Calculated properties

Crystal; Functional; Remark; low-frequency dielectric constant
amorphous 25Al2O3-45HfO2-30SrO (mol%); r²SCAN; a learned potential made the glass; 14.0
amorphous In89Sn11 oxide; r²SCAN; a learned potential made the glass; 15.6
amorphous As48Se52; r²SCAN; a learned potential made the glass; 11.9
amorphous 19.1Sc2O3-35.5TiO2-32.9ZrO2-12.5La2O3 (mol%); r²SCAN; a learned potential made the glass; 23.0
amorphous Si0.92Zr0.08O1.53N0.313; r²SCAN; a learned potential made the glass; 5.36
amorphous 66GeO2-21.6HfO2-9.3TiO2-3.1Bi2O3 (mol%); r²SCAN; a learned potential made the glass; 10.5
amorphous Ge49S51; r²SCAN; a learned potential made the glass; 19.0
amorphous Si46N28B15C11 (ρ = 2.865 g/cm³); r²SCAN; a learned potential made the glass; 13.2
amorphous 76.7SiO2-11.1Al2O3-12.2ZrO2 (mol%); r²SCAN; a learned potential made the glass; 5.34
amorphous 63.5TiO2-32.3ZrO2-4.2Ta2O5 (mol%); r²SCAN; a learned potential made the glass; 27.6
amorphous Hf75Zn25 oxide; r²SCAN; a learned potential made the glass; 18.5
amorphous 87.6TiO2-12.4Nb2O5 (mol%); r²SCAN; a learned potential made the glass; 30.6
amorphous 56.3SiO2-14.9Al2O3-28.7BaO (mol%); r²SCAN; a learned potential made the glass; 8.01
amorphous 90.1HfO2-6Ta2O5-3.8Y2O3 (mol%); r²SCAN; a learned potential made the glass; 18.3
amorphous 59.8SiO2-12.8B2O3-9.1Al2O3-18.3ZnO (mol%); r²SCAN; a learned potential made the glass; 5.16
amorphous Si57H43 at 1.790 g/cm³; r²SCAN; a learned potential made the glass; 9.03
amorphous Sb33Ge17S50; r²SCAN; a learned potential made the glass; 17.4
amorphous 85.7SiO2-5.7P2O5-5.1B2O3-3.4La2O3 (mol%); r²SCAN; a learned potential made the glass; 4.59
amorphous 77.6HfO2-9.3Al2O3-13.1SiO2 (mol%); r²SCAN; a learned potential made the glass; 15.6
amorphous 59.2SiO2-18.3Al2O3-22.5ZrO2 (mol%); r²SCAN; a learned potential made the glass; 7.78
amorphous 33.3Ga2O3-33.3In2O3-33.3SiO2 (mol%); r²SCAN; a learned potential made the glass; 12.1
amorphous Sb28Ge16Se29Te27; r²SCAN; a learned potential made the glass; 33.3
amorphous Si44H31N25 at 2.262 g/cm³; r²SCAN; a learned potential made the glass; 9.13
amorphous Si92Al8 oxynitride with 35% N; r²SCAN; a learned potential made the glass; 5.96